First-principles data

Task: estimate the DFT-PBEsol result for InScYN$_{3}$ [Imm2] (ε_[001] = +0.75%, uniaxial).
Answer: volume 12.8 Å³ per atom

Q: What does BEEF-vdW give for In$_{2}$Rh [Pnma]?
A: The volume is 20.7 Å³ per atom.